{"compound": "[Sn(C2H4NO2)2](aq)", "system": "distorted pyramidal, with the ion at the apex, singlet, ligand bound by 2 amine N and 2 carboxyl O; ligand, in any protonation state: glycinate", "method": "ωB97M-V/SMD//B3LYP-D4 with no outer waters", "Wiberg bond index (WBI) for Sn–O(carboxyl)": 0.42, "WBI(Sn–N_amine)": 0.34}